Computed values

Calculations on a free-standing (110) film of 4 cation layers cut from rutile (P42/mnm) TiO2 (2×1 cell, with 2 H2O taken up on each face per 38 Å² cell) with r2SCAN+rVV10 (remark: not checked against measurements; these methods wrongly put other TiO2 phases below rutile) yield an energy relative to bulk rutile (P42/mnm) and isolated H₂O at 0 K of -36.8 meV per cation.